* BaW(PO$_{4}$)$_{2}$ (C2/m): r²SCAN+U shifted to the HSE06 gap refractive index at 589 nm (at 7° from b) 1.80, refractive index at 589 nm (at 25° from c) 1.81, refractive index at 589 nm (at 29° from a) 1.87
* TiRh$_{3}$Ga$_{2}$ (Cmmm): DFT-r2SCAN nearest neighbours (Rh–Ga) 2.59 Å, nearest neighbours (Ti–Rh) 2.60 Å
* Y3SnC (Pm-3m): DFT-r2SCAN states at the Fermi level 0.44 per eV per atom
* Mg$_{4}$MnAu$_{5}$ (P4/mmm): DFT-r2SCAN sizes of spin moments (with spin-orbit coupling, Mn) 4.22 μB
* Ba$_{2}$Zn$_{2}$B$_{6}$O$_{13}$ (P$\bar{1}$): r²SCAN shifted to the HSE06 gap refractive index at long wavelengths 1.65, electronic permittivity 2.74, refractive index at 589 nm 1.67, birefringence at long wavelengths 0.069, birefringence at 589 nm 0.072, Abbe number 67
* SrBi$_{2}$Te$_{4}$ (Cmcm): DFT-HSE06 calculated least direct gap 1.07 eV, calculated band gap with spin-orbit coupling 0.00 eV
* Mg3RuRh2Sn3 (P-62m): DFT-r2SCAN unscreened plasma energy of free electrons 4.03 eV, least unscreened plasma energy over polarisations 3.73 eV, lowest plasmon 16.46 eV, plasmonic quality −ε1/ε2 at 633 nm 0.06, sunlight absorbed by an opaque piece 43 %, daylight through a 10 nm film 32 %
* Zn$_{2}$InAsO$_{6}$ (C2/c): r²SCAN+SOC r2SCAN gap with the coupling 2.04 eV
* orthorhombic BiMgPSr₂ (Cmc2₁, orthorhombic): r²SCAN+rVV10 mean Bader charge (Sr) 1.39 e, mean Bader charge (Mg) 1.52 e, mean Bader charge (Bi) -2.11 e, mean Bader charge (P) -2.19 e
* PdCuZn2 (P4/mmm): DFT-r2SCAN quadrupole coupling size (Cu) 16.5 MHz, highest NQR line (Cu) 8.24 MHz, field gradient Vzz (Zn) 2.30 ×10²¹ V/m², field gradient's asymmetry (Zn) 0.40, quadrupole coupling size (Zn) 6.79 MHz, highest NQR line (Zn) 1.98 MHz
* Sr2Ag2IrO6 (C2/m): DFT-r2SCAN electrons per atom (filled shells, Ag 4d) 9.7, band centre from the valence band top (filled shells, Ag 4d) -2.76 eV, electrons per atom (filled shells, Ir 5d) 6.1, band centre from the valence band top (filled shells, Ir 5d) -5.05 eV, electrons per atom (filled shells, O 2p) 5.0, band centre from the valence band top (filled shells, O 2p) -3.08 eV
* Hg$_{2}$TaF$_{6}$ (Cmmm): r²SCAN+rVV10 interband ε2 (3 eV) 0.03, interband ε2 (5 eV) 0.60
* MgSnF$_{6}$ (R$\bar{3}$): DFT-r2SCAN electron density of states mass 0.67 m_e, effective density of conduction states at 300 K 1.4e+19 per cm³, hole mass 11 m_e, hole density of states mass 21 m_e, effective density of valence states at 300 K 2.4e+21 per cm³, distance to the next valence band 0.00 eV
* LaGeSi (Imma): DFT-r2SCAN nearest neighbours (Ge–Si) 2.41 Å, nearest neighbours (Si–Si) 2.41 Å, nearest neighbours (La–Si) 3.19 Å
* Ca$_{2}$MnN$_{2}$ (C2/m): DFT-r2SCAN mean electron effective mass 0.72 electron masses
* Sc$_{2}$O$_{3}$ (R$\bar{3}$c): r²SCAN shifted to the HSE06 gap onset of direct absorption at 1 per μm 6.18 eV, calculated onset above band gap 0.15 eV, onset of direct absorption at 10 per μm 6.25 eV, direct absorption at 589 nm 0.00 per μm, efficiency of an ideal solar cell 0.5 μm thick by direct absorption 0.0 %